First-principles data

[MACE-MPA-0 (machine-learned potential)] Pb2ZrNbO6 in #123: minimum optical phonon frequency ω_min at the Γ point (imaginary modes negative) = -123.3 1/cm
[DFT-PBEsol] In3PAs2 in #119, +3% (001) biaxial strain, out-of-plane dimension fixed: minimum optical phonon frequency ω_min at the Γ point (imaginary modes negative) = 52.10 1/cm
[PET-OMat-S+D3(BJ) (machine-learned potential)] GeSnO2 in P4mm, at 2 GPa: minimum optical phonon frequency ω_min at the Γ point (imaginary modes negative) = 111.4 1/cm
[DFT (LDA)] beta-GaSe in #194: minimum optical phonon frequency ω_min at the Γ point (imaginary modes negative) = 19.21 1/cm
[SevenNet-0 (machine-learned potential)] TiHI in #194: minimum optical phonon frequency ω_min at the Γ point (imaginary modes negative) = -60.06 1/cm
[MACE-MPA-0 (machine-learned potential)] NiCuAl2 in P4/mmm, -4.5% biaxial strain in the (110) plane, other dimensions held: minimum optical phonon frequency ω_min at the Γ point (imaginary modes negative) = 159.8 1/cm
[DFT-PBEsol] LaYAl2O6 in P-3m1: minimum optical phonon frequency ω_min at the Γ point (imaginary modes negative) = 100.7 1/cm
[SevenNet-l3i5 (machine-learned potential)] PtNi3GeSi3 in #6: minimum optical phonon frequency ω_min at the Γ point (imaginary modes negative) = 83.53 1/cm
[MACE-MPA-0 (machine-learned potential)] ScBiAl2O6 in #146: minimum optical phonon frequency ω_min at the Γ point (imaginary modes negative) = 142.5 1/cm
[PET-MAD-S 1.6 (machine-learned potential)] ordered Ta0.5Nb0.5C in #123: minimum optical phonon frequency ω_min at the Γ point (imaginary modes negative) = 28.79 1/cm
[DFT-PBEsol] ordered BaHf0.5Zr0.5O3 in #123: minimum optical phonon frequency ω_min at the Γ point (imaginary modes negative) = 80.20 1/cm, direction-averaged optical dielectric constant = 4.828, static refractive index n(0) averaged over directions = 2.197, refractive index difference n_e − n_o = -0.001
[PET-OMat-S (machine-learned potential)] CoNiSi in F-43m: minimum optical phonon frequency ω_min at the Γ point (imaginary modes negative) = 232.8 1/cm
[DFT-PBEsol] ZrBeSi in #194, +1.5% (10-10) biaxial strain, out-of-plane dimension fixed: minimum optical phonon frequency ω_min at the Γ point (imaginary modes negative) = 173.9 1/cm
[DFT-PBEsol] CsMgBi in #129: minimum optical phonon frequency ω_min at the Γ point (imaginary modes negative) = 46.49 1/cm
[DFT-PBEsol] SrTiO3 in P4mm, at 3 GPa (remark: doubtful): minimum optical phonon frequency ω_min at the Γ point (imaginary modes negative) = 52.52 1/cm
[DFT-PBE] ordered In0.5Ga0.5As0.5P0.5 in #25: minimum optical phonon frequency ω_min at the Γ point (imaginary modes negative) = 67.78 1/cm
[DFT-r2SCAN] rock-salt AgCl in Fm-3m, +3% uniaxial strain along [001], other dimensions held: minimum optical phonon frequency ω_min at the Γ point (imaginary modes negative) = 77.80 1/cm, direction-averaged optical dielectric constant = 4.433 [measured: unstrained AgCl (Fm-3m): electronic permittivity 3.97]
[MACE-MPA-0+D3(BJ) (machine-learned potential)] ordered GaTe0.5Se0.5 in #164, -3.6% [0001] uniaxial strain: minimum optical phonon frequency ω_min at the Γ point (imaginary modes negative) = 22.68 1/cm
[PET-MAD-S 1.6 (machine-learned potential)] Al7PAs6 in #146: minimum optical phonon frequency ω_min at the Γ point (imaginary modes negative) = 104.7 1/cm
[PET-MAD-S 1.6 (machine-learned potential)] MgAl in P4/mmm: minimum optical phonon frequency ω_min at the Γ point (imaginary modes negative) = 210.7 1/cm
[DFT-r2SCAN] Ti2Ga in #194: minimum optical phonon frequency ω_min at the Γ point (imaginary modes negative) = 112.4 1/cm
[DFT-PBE] rock-salt NaBr in Fm-3m, -1.2% biaxial strain in the (001) plane: minimum optical phonon frequency ω_min at the Γ point (imaginary modes negative) = 116.4 1/cm, direction-averaged optical dielectric constant = 2.854, static refractive index n(0) averaged over directions = 1.689, refractive index difference n_e − n_o = 0.003 [measured: unstrained NaBr (Fm-3m): electronic permittivity 2.62 (square of refractive index, labelled sodium D line), refractive index 1.64 (single crystal, at 589.3 nm)]
[DFT-PBEsol] ScInN2 in R-3m, at 2 GPa: minimum optical phonon frequency ω_min at the Γ point (imaginary modes negative) = 137.6 1/cm
[SevenNet-0 (machine-learned potential)] ordered Mg0.2Cd0.8S0.6Se0.4 in #8: minimum optical phonon frequency ω_min at the Γ point (imaginary modes negative) = 41.91 1/cm
[DFT-r2SCAN] ordered In0.5Al0.5BP2 in #38: minimum optical phonon frequency ω_min at the Γ point (imaginary modes negative) = 64.89 1/cm
[DFT-PBE] PbHgTe2 in #166: minimum optical phonon frequency ω_min at the Γ point (imaginary modes negative) = 34.97 1/cm
[DFT-PBEsol] Pb2ZrGeO6 in #38, -2.4% isotropic strain within the (100) plane: minimum optical phonon frequency ω_min at the Γ point (imaginary modes negative) = 35.80 1/cm, direction-averaged optical dielectric constant = 6.100, static refractive index n(0) averaged over directions = 2.470
[DFT (LDA)] fluorite-type BaCl2, +1% [001] uniaxial strain: minimum optical phonon frequency ω_min at the Γ point (imaginary modes negative) = 142.7 1/cm, direction-averaged optical dielectric constant = 3.125
[MACE-MPA-0 (machine-learned potential)] LiAgPtSn in #216: minimum optical phonon frequency ω_min at the Γ point (imaginary modes negative) = 111.8 1/cm
[MEAM (force field)] MnCo3 in #123: minimum optical phonon frequency ω_min at the Γ point (imaginary modes negative) = 190.0 1/cm
[PBE+U] TiSiO4 in #216, initial space group F-43m: minimum optical phonon frequency ω_min at the Γ point (imaginary modes negative) = -47.95 1/cm
[MACE-MPA-0 (machine-learned potential)] Ga2In2AsSb3 in Pm: minimum optical phonon frequency ω_min at the Γ point (imaginary modes negative) = 39.63 1/cm